Q: What does rev-vdW-DF2 give for WMoO6 (P21/m) (-3% uniaxial strain along [001], other dimensions held)?
A: The ⟨d<sub>NN</sub>⟩ is 1.787 Å, the shortest Mo–neighbor distance in the first coordination shell is 1.684 Å and the distance from molybdenum to the furthest atom in its first coordination sphere is 2.102 Å.

Task: estimate the PBEsol result for tetragonal CoMnNi (No. 107) (remark: doubtful).
Answer: mean atomic volume 10.1 A^3/atom

Q: What does PBEsol give for HfSnSi2O8 (Pm) (on the lattice of SnGeSi2O8)?
A: The ⟨d<sub>NN</sub>⟩ is 1.826 Å and the average distance from the Hf site to its 6 nearest neighbors is 2.000 Å.

Task: estimate the AM05 result for tetragonal CdO<sub>4</sub>Sn<sub>2</sub>Zn (No. 123).
Answer: near-Fermi-level density of states (DOS, window half-width ≈ 0.2 eV) 0.168 states/eV per atom